Simulation summary

With r2SCAN+rVV10, we obtain for Y-doped, O-deficient tetragonal HfO2 (P42/nmc) with Y on 6.25% of cation sites and compensating vacancies on 1.56% of O sites (in-plane lattice fixed to the polar phase's (001) plane at -1% biaxial strain, most stable orientation of this phase, one Hf30Y2O63 special quasirandom structure) a mean Born charge of yttrium of 3.97 e, a mean Born charge of hafnium of 5.24 e and a mean Born charge of oxygen of -2.62 e.
With r2SCAN+rVV10, we obtain for Y-doped, O-deficient tetragonal ZrO2 (P42/nmc) with Y on 6.25% of cation sites and compensating vacancies on 1.56% of O sites (in-plane lattice fixed to the polar phase's (001) plane at -3% biaxial strain, most stable orientation of this phase, one Zr30Y2O63 special quasirandom structure) a mean Born charge of yttrium of 3.99 e, a mean Born charge of zirconium of 5.43 e and a mean Born charge of oxygen of -2.71 e.